Calculated properties

tetragonal InSr<sub>2</sub>O<sub>3</sub>F in No. 129 / HISS / lowest optical phonon frequency at Γ (imaginary shown as negative) -44.28 1/cm
monoclinic Rh<sub>4</sub>As<sub>4</sub>Te<sub>3</sub>S in No. 8, constrained to the Rh<sub>4</sub>As<sub>4</sub>Se<sub>3</sub>S lattice / MACE-MPA-0 (machine-learned potential) / lowest optical phonon frequency at Γ (imaginary shown as negative) 99.00 1/cm
Hf3MnP4 in P3m1 / DFT (PBEsol) / lowest optical phonon frequency at Γ (imaginary shown as negative) 92.92 1/cm
full-Heusler AlCo<sub>2</sub>Mn, under biaxial strain of +1.6% in the (001) plane, other dimensions fixed / DFT (PBEsol) / lowest optical phonon frequency at Γ (imaginary shown as negative) 228.6 1/cm
orthorhombic Sc<sub>3</sub>GeSe<sub>2</sub> in No. 71, -1.5% uniaxial strain parallel to [100] / MACE-MPA-0 (machine-learned potential) / lowest optical phonon frequency at Γ (imaginary shown as negative) 92.67 1/cm
trigonal ZnCdSSe in No. 156 / r²SCAN+D3(BJ) / lowest optical phonon frequency at Γ (imaginary shown as negative) 25.14 1/cm / one-third of the trace of the high-frequency dielectric tensor 5.857 / polarization-averaged long-wavelength refractive index 2.420
Zr3TiSe2Te6 in P2/m, +2% biaxial strain in the (001) plane / r²SCAN+D3(BJ) / lowest optical phonon frequency at Γ (imaginary shown as negative) 37.24 1/cm
CuAu-ordered CuInS2 in P-4m2, +0.5% biaxial strain in the (001) plane / DFT (r2SCAN) / lowest optical phonon frequency at Γ (imaginary shown as negative) 66.37 1/cm
tetragonal AuMoZr<sub>2</sub> in No. 123 / hybrid DFT (HSE06) / lowest optical phonon frequency at Γ (imaginary shown as negative) 93.15 1/cm
monoclinic CsHS in No. 11, -0.5% equibiaxial strain in (010) / DFT (r2SCAN) / lowest optical phonon frequency at Γ (imaginary shown as negative) 21.38 1/cm / one-third of the trace of the high-frequency dielectric tensor 2.699 / polarization-averaged long-wavelength refractive index 1.643
tetragonal ZnAgCaSi<sub>2</sub> in No. 119 / HSEsol / lowest optical phonon frequency at Γ (imaginary shown as negative) 95.03 1/cm
Nb2FePtSn2 in I-42d, -3% biaxial strain in the (100) plane / DFT (r2SCAN) / lowest optical phonon frequency at Γ (imaginary shown as negative) 101.5 1/cm
tetragonal WCu<sub>3</sub>As<sub>2</sub> in No. 115 / hybrid DFT (HSE06) / lowest optical phonon frequency at Γ (imaginary shown as negative) 69.75 1/cm
trigonal PtTiS<sub>3</sub>Se in No. 156 / r²SCAN+D3(BJ) / lowest optical phonon frequency at Γ (imaginary shown as negative) 34.37 1/cm
cubic AlTl<sub>2</sub>KF<sub>6</sub> in No. 225 / BLYP / lowest optical phonon frequency at Γ (imaginary shown as negative) -48.18 1/cm
Ge3Si5 in R3m, +0.8% uniaxial strain along [0001] / GFN1-xTB (tight binding) / lowest optical phonon frequency at Γ (imaginary shown as negative) 52.44 1/cm
orthorhombic YCuS<sub>2</sub> in No. 62 / DFT (r2SCAN) / lowest optical phonon frequency at Γ (imaginary shown as negative) 30.92 1/cm / average lattice thermal conductivity at 300 K 2.344 W m⁻¹ K⁻¹ / lattice thermal conductivity (κ<sub>xx</sub> + κ<sub>yy</sub> + κ<sub>zz</sub>)/3 at 300 K with one isotope per element 2.349 W m⁻¹ K⁻¹
tetragonal CaLiBN<sub>2</sub> in No. 119 / PET-OMAD-S (machine-learned potential) / lowest optical phonon frequency at Γ (imaginary shown as negative) 112.1 1/cm
orthorhombic AlSc<sub>6</sub>N<sub>7</sub> in No. 71, -0.8% equibiaxial strain in (001) / hybrid DFT (HSE06) / lowest optical phonon frequency at Γ (imaginary shown as negative) 79.95 1/cm
Mg2V2O7 in P-1, +1.6% uniaxial strain along [100], other dimensions held / DFT (PBEsol) / lowest optical phonon frequency at Γ (imaginary shown as negative) 63.37 1/cm / one-third of the trace of the high-frequency dielectric tensor 4.031 / polarization-averaged long-wavelength refractive index 2.008
trigonal TaSi<sub>5</sub>C<sub>6</sub> in No. 156 / GFN1-xTB (tight binding) / lowest optical phonon frequency at Γ (imaginary shown as negative) 63.50 1/cm
B2 MgAu, +0.75% equibiaxial strain in (001) / DFT (r2SCAN) / lowest optical phonon frequency at Γ (imaginary shown as negative) 196.8 1/cm
rhombohedral Ga<sub>5</sub>P<sub>3</sub>Sb<sub>2</sub> in No. 160 / DFT (PBEsol) / lowest optical phonon frequency at Γ (imaginary shown as negative) 35.75 1/cm / average lattice thermal conductivity at 300 K 17.09 W m⁻¹ K⁻¹ / κ<sub>L</sub> perpendicular to c at 300 K 20.23 W m⁻¹ K⁻¹ / lattice thermal conductivity (κ<sub>xx</sub> + κ<sub>yy</sub> + κ<sub>zz</sub>)/3 at 300 K with one isotope per element 17.51 W m⁻¹ K⁻¹
orthorhombic Zn<sub>2</sub>BaSiGe in No. 44 / PET-MAD-S 1.6 (machine-learned potential) / lowest optical phonon frequency at Γ (imaginary shown as negative) 40.76 1/cm
tetragonal LuLaS<sub>2</sub> in No. 123 / DFT (PBEsol) / lowest optical phonon frequency at Γ (imaginary shown as negative) 78.22 1/cm / basal-plane resistivity due to electron-phonon scattering at 300 K 24.55 uOhm cm / c-axis ρ<sub>e</sub>-ph at 300 K 22.45 uOhm cm / e-ph coupling constant 0.685 / electron mean free path λ (300 K) 4.697 nm
gupeiite (Fe<sub>3</sub>Si), -3.6% uniaxial strain parallel to [110] / hybrid DFT (HSE06) / lowest optical phonon frequency at Γ (imaginary shown as negative) 199.6 1/cm
hexagonal Cu<sub>2</sub>Y<sub>2</sub>Te in No. 187 / DFT (PBEsol) / lowest optical phonon frequency at Γ (imaginary shown as negative) 78.91 1/cm / basal-plane resistivity due to electron-phonon scattering at 300 K 34.08 uOhm cm / c-axis ρ<sub>e</sub>-ph at 300 K 104.9 uOhm cm / e-ph coupling constant 0.407 / electron mean free path λ (300 K) 5.418 nm
orthorhombic YSeI in No. 59 / rVV10 / lowest optical phonon frequency at Γ (imaginary shown as negative) 39.46 1/cm
trigonal Sn<sub>2</sub>NiInPd in No. 156, constrained to the PdAuNiSn<sub>2</sub> lattice / DFT (r2SCAN) / lowest optical phonon frequency at Γ (imaginary shown as negative) 75.35 1/cm
LiCo2GaS4 in I-42m / DFT (r2SCAN) / lowest optical phonon frequency at Γ (imaginary shown as negative) 123.3 1/cm
cubic InRhTiMg in No. 216 / DFT (PBEsol) / lowest optical phonon frequency at Γ (imaginary shown as negative) 156.2 1/cm / linear birefringence (e-ray index minus o-ray index) 0.000
rhombohedral GaBa in No. 166, +3% uniaxial strain parallel to [11-20] / DFT (LDA) / lowest optical phonon frequency at Γ (imaginary shown as negative) 32.97 1/cm